compound, system, functional, shortest nonbonded distance from adsorbate Hf to surface H [Å], largest change in Hf-C bond length on adsorption [Å], largest change in Hf-Cl bond length on adsorption [Å], largest change in C-C bond length on adsorption [Å]
"HfCp2Cl2 adsorbed on Si(100)-(2×1), with one H on each dimer atom", associative (non-dissociative) adsorption at 0.85 nm⁻², r²SCAN+rVV10, 3.27, 0.029, 0.015, 0.013